{"formula": "Be6P3N", "sg": "P-1, triclinic", "xc": "DFT-HSE06", "computed energy band gap [eV]": 1.51}
{"formula": "ThFe2GeC", "sg": "Cmcm, orthorhombic", "case": "double counting: fixed, bands: pbesol, kelvin: 600", "xc": "PBEsol+DMFT at 600 K with a fixed double counting", "magnetic-ion PDOS normalized to the total DOS at the poorer DMFT gap edge (0 when the gap is absent or determined by a wide band) [%]": 0.00}
{"formula": "KSnN", "sg": "P6_3mc, hexagonal", "xc": "DFT-r2SCAN", "formation energy per atom [eV per atom]": -0.11}
{"formula": "BiTeF", "sg": "P3m1, trigonal", "xc": "DFT-HSE06", "computed energy band gap [eV]": 1.57}
{"formula": "Fe3Si5", "sg": "P-4n2, tetragonal", "xc": "DFT-r2SCAN", "V/N [Å³ per atom]": 11.7}
{"formula": "RaOs2O6", "sg": "P-1, triclinic", "xc": "DFT-r2SCAN", "incompressibility [GPa]": 134}
{"formula": "K2HgTe2", "sg": "I-42d", "case": "(110) surface", "xc": "r2SCAN+rVV10", "ionization energy [eV]": 4.72}
{"formula": "Rb2NiSe3", "sg": "C2/m", "xc": "DFT-r2SCAN", "mass density [g/cm³]": 3.83, "signed distance to the hull of all other phases (positive above) [meV atom⁻¹]": 83, "cohesive energy of the solid [eV per atom]": 3.10}